First-principles data

| compound | space group | case | method | ⁶⁹Ga quadrupole coupling constant [MHz] | net spin within the atom's Voronoi cell [electrons] |
|---|---|---|---|---|---|
| wurtzite GaN | P63mc | Pt_Ga center, charge 0, spin 3/2, about C3v symmetry, nucleus: Ga with 4 N at 1.95 to 1.96 Å, 5.17 Å from the atom with the most spin | PBEsol on HSE06 geometries | 2.94 | 0.001 |